Computed values

A neutral vacancy on the N sublattice in rhombohedral Zr5C3N2 (R-3m, rhombohedral) (40 atoms per supercell) was studied in r2SCAN, where its electronic density of states near the Fermi level (within about 0.4 eV) equals 0.212 states/eV per atom.
Within HSE06+D3(BJ), a neutral S-on-Se antisite (site 2 of 5) in W3Mo2S5Se5 (Cm) (30-atom cell, from the pure elements) (remark: doubtful: it includes the strain energy of another functional's geometry) is found to have a formation energy E_f of -0.33 eV.
Within PBEsol, triclinic Zr2CrWTa4C8 (P-1, triclinic) (remark: doubtful: it relaxed to a cell whose proportions differ from the given one's by over 8%) is found to have a net magnetization of 0.10 μ_B/atom.
tetragonal CoPtNi2Al2(110) surface (P4mm, tetragonal) (4.0 Å thick film) was studied in SOGGA, where its calculated VBM–CBM gap equals 0.00 eV.
cubic HfNiGe (F-43m, cubic) was studied in HSE03, where its electron effective mass m* equals 0.48 m_e.
A Ge-for-Ga substitution in orthorhombic Hf5Ga (Cmmm, orthorhombic) (1 out of 6) was studied in HSE06, where its electronic density of states near the Fermi level (within about 0.4 eV) equals 0.773 states/eV per atom.
Sr3LiIn2 (P2/m) was studied in MVS, where its calculated VBM–CBM gap equals 0.00 eV.
A freestanding sheet of ordered InTe0.375Se0.375S0.25 was studied in HSE06, where its calculated VBM–CBM gap equals 2.12 eV.
Within PBEsol, a Ge-for-Sn substitution in cubic Ta3Sn (Pm-3n, cubic) (1 out of 8) is found to have an electronic density of states near the Fermi level (within about 0.4 eV) of 0.960 states/eV per atom.
Within r2SCAN, neutral antisite Bi on the Cd sublattice (next to 6 S) in monoclinic CdBiS2Cl (C2/m, monoclinic) (30 atoms per supercell) is found to have a maximum local spin moment of 0.208 Bohr magnetons.
tetragonal ordered Cd0.5Zn0.5GeAs2 (I-4, tetragonal) was studied in PBEsol, where its K0 equals 64 GPa.
An In-for-Cu substitution in cubic Cu3AsS4 (P-43m, cubic) (1 out of 12) was studied in HSE06, where its substitution energy equals 0.49 eV.
Within HSE06, In substituting for Zn in MgCdZn2Te4 (Amm2) (1 in 8) is found to have a calculated largest spacing between adjacent energy levels near the Fermi level of 1.524 eV and a calculated electronic gap between occupied and empty levels of 0.000 eV.
La4Ni5PtMn2Si8 (I-42m) was studied in SevenNet-l3i5 (machine-learned potential), where its formation energy equals -0.78 eV/atom.
The (10-10) surface of Pd2Te3 (P-3m1) (10.6 Å film) was studied in PBEsol, where its electronic density of states near the Fermi level (within about 0.2 eV) equals 0.344 states/eV per atom.
Within MACE-MPA-0 (machine-learned potential), orthorhombic Ti5Cr (Cmmm, orthorhombic) is found to have a mean atomic volume of 16.0 A^3/atom.
cuprite red copper oxide(311) surface (3.8 Å thick film) was studied in r2SCAN, where its IP equals 4.96 eV. Measurements on Cu2O (Pn-3m) find an ionisation energy of 5.15 eV (photoemission threshold).
Within r2SCAN, the (001) surface of MgLa3Al (Cmcm) (5.4 Å film) is found to have a ⟨dNN⟩ of 3.180 Å, a film thickness t from the outermost nuclear positions of 2.977 Å and a smallest interatomic separation of 2.857 Å.
A neutral Te vacancy (site 3 of 6) in Mg2Cd5STe6 (Cm) (28-atom cell) was studied in HSE06, where its calculated largest spacing between adjacent energy levels near the Fermi level equals 1.659 eV and its calculated electronic gap between occupied and empty levels equals 1.659 eV.
A (001) film of LaCuIn2 (about 11 Å thick (on the ordered crystal's own axes)) was studied in r2SCAN, where its electronic density of states near the Fermi level (within about 0.2 eV) equals 0.636 states/eV per atom.
Within PET-OMAD-S (machine-learned potential), CdSn4Te5 (I4) is found to have a K0 of 43 GPa.
Within r2SCAN, a Zr-for-Ti substitution (next to 8 Ti, 2 W and 4 Zn) in tetragonal Ti5WZn2 (I4/mmm, tetragonal) (1 out of 20) is found to have an electronic density of states near the Fermi level (within about 0.4 eV) of 1.202 states/eV per atom.
Within HISS, Ir4CuAlGa2 (Amm2) is found to have an electronic density of states near the Fermi level (within about 0.4 eV) of 0.196 states/eV per atom.
Within PBEsol, orthorhombic ordered AlP0.2As0.2Sb0.6 (Imm2, orthorhombic) is found to have a harmonic mean of the directional hole effective masses of 0.216 m_e, a Voigt–Reuss–Hill shear modulus of 32.77 GPa, a Hill-averaged Young's modulus of 83.65 GPa, a Poisson's ratio (Voigt–Reuss–Hill average) of 0.276 and a hardness (Vickers, empirical estimate) of 4.949 GPa.